Computed values

| Compound | Space group | Case | Method | Remark | Result |
|---|---|---|---|---|---|
| alpha-quartz SiO2 | P3_221, No. 154 | carbon interstitial, charge -1, spin 1/2, about C1 symmetry, nucleus: O with 1 C at 1.33 Å and 1 Si at 1.84 Å, part of the defect, 1.33 Å from the atom with the most spin | r2SCAN on HSE06 geometries | the sign means little, as η is near 1 | ¹⁷O quadrupolar coupling constant CQ -9.45 MHz |
| m-HfO2 | - | molybdenum-on-hafnium substitution, charge +1, spin 1/2, about C1 symmetry, nucleus: O with 1 Mo at 1.89 Å and 2 Hf at 2.16 to 2.20 Å, 1.89 Å from the atom with the most spin | r2SCAN on HSE06 geometries | - | ¹⁷O quadrupolar coupling constant CQ 3.06 MHz; net unpaired spin inside the atomic Voronoi polyhedron 0.025 electrons |
| ZnGaInO4 | P2/m, No. 10 | aluminum-on-zinc substitution complexed with a nitrogen-on-oxygen substitution, Ga and Zn ordered in rows, charge +1, spin 1/2, on the O site with 2 Ga and 2 Zn at a mean 2.03 Å, about Cs symmetry, nucleus: O with 2 Ga at 1.89 to 2.17 Å and 2 Zn at 1.96 to 1.99 Å, 2.81 Å from the atom with the most spin, mean of 2 alike | r2SCAN on HSE06 geometries | the sign means little, as η is near 1 | ¹⁷O quadrupolar coupling constant CQ 2.50 MHz |
| alpha-Al2O3 | R-3c, No. 167 | native aluminum interstitial, charge -2, spin 1/2, about C3 symmetry, nucleus: O with 4 Al at 1.85 to 1.94 Å, 1.89 Å from the atom with the most spin, mean of 3 alike | r2SCAN on HSE06 geometries | the state is in doubt | ¹⁷O quadrupolar coupling constant CQ -2.27 MHz; net unpaired spin inside the atomic Voronoi polyhedron 0.053 electrons |